[r2SCAN+rVV10] LiHf3S6 (space group P-3m1): spin polarization P of the electric current (P < 0 for minority spin) = 0.00 %, √⟨v_F²⟩ = 4.80 10⁵ m/s, smallest principal plasma frequency = 0.24 eV, bulk resistivity times mean free path, ρ0λ = 32.6 10⁻¹⁶ Ω m², ρλ along the best axis = 21.8 10⁻¹⁶ Ω m², unscreened plasma frequency along a = 3.35 eV